DFT results

Ru (space group P63/mmc), B-H interstitial pair, supercell of 96 sites, d(B–H) = 2.33 Å, 3 host neighbors in common, CN(B–Ru) = 6, CN(H–Ru) = 6 by PBEsol on rescaled r²SCAN geometries (remark: not checked against measurements) → binding energy (positive if they attract) -0.074 eV
Al (space group Fm-3m), Cu-F complex (substitutional Cu and off-center substitutional F on two Al sites), 108-site supercell, pair separation 2.40 Å, lattice-site separation 2.82 Å, no common host neighbors, F coordinated by 2 Al by RPBE on rescaled r²SCAN geometries (remark: the same calculation in r2SCAN missed its lab check on indium's pairs in Cu and Ag; may include binding to the vacancy beside F; may not be converged with the k-mesh) → binding energy (positive if they attract) 0.080 eV
one Sc atom on free-standing graphene with a six-atom hole (one ring) whose 6 rim atoms each carry one F by rev-vdW-DF2 on r²SCAN+rVV10 geometries (remark: the same calculation in r2SCAN+rVV10 missed its lab check; a lower state that displaces an atom of the sheet isn't counted) → binding energy (at its deepest site, against the free atom, positive if bound) 2.23 eV, energy relative to an adatom on the pristine sheet (at its deepest site) -0.68 eV
Cu (space group Fm-3m), pair of substitutional Mn and Cl atoms on the Cu sublattice, supercell of 108 sites, relaxed pair distance 4.99 Å, unrelaxed 5.05 Å, 1 shared host neighbour by PBEsol on rescaled r²SCAN geometries (remark: the same calculation in r2SCAN missed its lab check on indium's pairs in Cu and Ag) → binding energy (positive if they attract) 0.040 eV
NiAl (space group Pm-3m), interstitial hydrogen paired with off-centre substitutional oxygen on the nickel site, CsCl structure type, 108 lattice sites, pair separation 4.10 Å, no common host nearest neighbours, H with 2 Ni nearest neighbours, O with 4 Al and 1 Ni by RPBE on rescaled r²SCAN geometries (remark: not checked against measurements; the lone H has another site of nearly the same energy; may include binding to the vacancy beside O) → binding energy (positive if they attract) 0.026 eV
RuAl (space group Pm-3m), pair of Cu atoms, each substituting for Ru,, CsCl-type, supercell with 108 lattice sites, 3.08 Å apart after relaxation, sites 2.98 Å apart in the perfect lattice, 4 host neighbours in common by RPBE on rescaled r²SCAN geometries (remark: not checked against measurements) → binding energy (positive if they attract) 0.019 eV
Mo (space group Im-3m), Al-Cl pair (Al on Mo's site and Cl on Mo's site), 108-site supercell, 4.15 Å apart, on lattice sites 4.46 Å apart, sharing 2 host neighbours by PBEsol on rescaled r²SCAN geometries (remark: the same calculation in r2SCAN missed its lab check on indium's pairs in Cu and Ag; may not be converged with the k-mesh) → binding energy (positive if they attract) 0.036 eV
Ir (space group Fm-3m), Cu_Ir + N_i defect complex, 108-atom host supercell, defects separated by 1.83 Å, no host atom adjacent to both, 3 iridium atoms next to the nitrogen by RPBE on rescaled r²SCAN geometries (remark: not checked against measurements) → binding energy (positive if they attract) 0.179 eV
Rh (space group Fm-3m), pair of Ti atoms, each substituting for Rh,, periodic simulation cell of 108 sites by r²SCAN (remark: this method missed its lab check on indium's pairs in Cu and Ag; the interaction reaches far, so further shells and periodic images may matter) → binding energy (of the most stable configuration found, positive if they attract) -0.071 eV
one silicon atom on free-standing monolayer hexagonal BN with a six-atom pore (one missing hexagon) by HSE06-D3(BJ) on r²SCAN+rVV10 geometries (remark: barely checked against measurements) → binding energy (at its deepest site, against the free atom, positive if bound) 6.66 eV, energy relative to an adatom on the pristine sheet (at its deepest site) -5.89 eV
CuAl2 (space group I4/mcm), O-S interstitial pair, θ phase, 96-site supercell, O–S distance 4.47 Å, no common host neighbours, O coordinated by 4 Al and S by 4 Al by r²SCAN (remark: not checked against measurements; the lone S has another site of nearly the same energy) → binding energy (positive if they attract) -0.179 eV
one Y atom on free-standing pristine monolayer 1T-SnS2 by RPBE on r²SCAN+rVV10 geometries (remark: the same calculation in r2SCAN+rVV10 missed its lab check; may not be converged; a lower state that displaces an atom of the sheet isn't counted) → binding energy (at its deepest site, against the free atom, positive if bound) 5.23 eV